Q: What does r2SCAN+rVV10 give for one HCl molecule in hydrogenated amorphous carbon (a-C:H, 36 at.% H, C₉₆H₅₄ cell) (lowest-energy interstitial site of one cell, centre 2.78 Å from the nearest pristine host atom, shortest contact with the host H···C 2.22 Å) (remark: not checked against measurements; the glass is a bond-switching model; for the intact gas, which may also react with the glass)?
A: The solution energy (from the free gas, negative if bound) is -0.62 eV and the zero-point correction to the solution energy is 0.04 eV.